formula & space group & system & theory & remark & result \\
\hline
ordered Si$_{0.5}$Ge$_{0.375}$Sn$_{0.125}$ & No. 35 & neutral silicon vacancy (next to 2 Ge and 2 Si), 32-atom cell, from the pure elements & rev-vdW-DF2 & doubtful: it includes the strain energy of another functional's geometry & defect formation energy 2.0 eV \\
AgCuI$_4$Mg & No. 82 & - & PBEsol+D3(BJ) & - & hole mass (harmonic mean over directions) 0.614 m_e; shear modulus (Hill average) 7.96 GPa; Young's modulus (Hill average) 21.78 GPa; highest zone-centre vibration of the computed cell 273.2 cm⁻¹; energy of mixing from MgCu2I4 and MgAg2I4 in the I-42m structure -1.637 meV/atom; Poisson's ratio (Hill average) 0.367 \\
Ni$_6$RuZn & No. 123 & neutral hydrogen at an interstitial site, 32-atom cell & HSE06 & - & density of states within about 0.4 eV of the Fermi level 0.623 states/eV per atom \\
HfTiSe3Te & Pm & sheet, 1 layer & HISS & doubtful & electron affinity 4.9 eV \\
corundum-type titanium(III) oxide & - & - & PBEsol+DMFT & - & largest lasting moment of a d shell in the paramagnet 0.164 μB; largest instantaneous moment of a d shell 1.329 μB \\
B$_2$PbSe$_4$ (1 0 0) surface & No. 97 & 7.4 Å film & LDA & doubtful: it includes the strain energy of another functional's geometry & surface energy 0.3 J/m2 \\
Co$_2$MgNb (1 1 0) surface & No. 225 & 10.6 Å film & HSE06 & - & calculated band gap 0.0 eV \\
AgPdSn$_4$ & No. 123 & substitutional lead impurity at the tin site, 1 in 16 & HSEsol & doubtful & density of states within about 0.4 eV of the Fermi level 0.411 states/eV per atom \\